Calculated properties

According to HSE06 hybrid DFT, a neutral Sr-on-Ba antisite in Ba4SrSn3O12 (Im-3m) (40-atom cell, from the pure elements) (remark: doubtful: it includes the strain energy of another functional's geometry) has a formation energy of 0.41 eV.
At the r2SCAN meta-GGA level, a neutral Al vacancy (V(Al)) (next to 4 Sb) in Al5Sb3Te3 (Pmm2, no. 25) (44 atoms per supercell, pure elements as reference) (remark: doubtful) shows a formation energy of 2.97 eV.